DFT results

Task: estimate the PET-MAD-S 1.6 (machine-learned potential) result for Al2SbAs (#115).
Answer: mixing enthalpy with respect to F-43m AlSb and F-43m AlAs 36.12 meV/atom